Computed values

Calculations on an O atom (bonded to 3 In at 2.03 to 2.18 Å) in amorphous oxide with a metal composition of In:Ga:Zn = 10:1:1 (defect-free, quenched sample 3) with r2SCAN with semicore states (remark: such values missed their lab check; a learned potential made the glass) yield a ¹⁷O quadrupolar coupling constant C_Q of 4.10 MHz. With HSE06 on r2SCAN geometries, we obtain for an O atom (bonded to 1 In, 1 Ga and 1 Zn at 1.82 to 2.12 Å) in amorphous InGaZnO4 of low density (5.24 g/cm³) (defect-free, quenched sample 1) (remark: such values missed their lab check; a learned potential made the glass) a ¹⁷O quadrupolar coupling constant C_Q of 6.17 MHz.